Compound & Case & Method & Remark & Quadrupole coupling C_Q of ¹⁷O [MHz] \\
\hline
non-crystalline InGaZnO$_4$ formed by cooling at 3 kelvin per picosecond & O atom (bonded to 1 In, 1 Ga and 2 Zn; 3.50 Å from the defect) at interstitial H (charge +1; as a hydroxyl; nearest metals Zn at 2.4 Å, Zn at 2.5 Å, In at 2.6 Å, In at 2.8 Å and Ga at 3.3 Å) & LAK on r2SCAN geometries & such values missed their lab check; a learned potential made the glass & 2.54 \\